crystal & symmetry & case & functional & result \\
\hline
CaAl$_2$Te$_4$ & - & (100) film, about 12 Å thick (on the ordered crystal's own axes) & r2SCAN & calculated band gap E$_g$ 2.12 eV \\
Sr$_3$Mg$_2$ & P4/mbm & barium dopant on a strontium site (4-fold site), 1 in 18 & PET-OMat-S (machine-learned potential) & ΔE$_{sub}$ 0.07 eV \\